L10 NiFe (P4/mmm), Cmmm symmetry prior to relaxation; MACE-MPA-0 (machine-learned potential); relative energy vs. the P-6m2 polymorph: -66.54 meV atom⁻¹
TiCo (Pm-3m); PET-OMat-S (machine-learned potential) (remark: not the ground state); relative energy vs. the P-6m2 polymorph: -345.7 meV atom⁻¹
ordered Sc0.5Al0.5N (I-42d); r2SCAN; relative energy vs. the P-6m2 polymorph: -33.20 meV atom⁻¹
TiTa (Pm-3m); PW91 (remark: doubtful: it includes the strain energy of another functional's geometry); relative energy vs. the P-6m2 polymorph: -31.46 meV atom⁻¹
InAlN2 (Pna21); PBEsol; relative energy vs. the P-6m2 polymorph: -354.5 meV atom⁻¹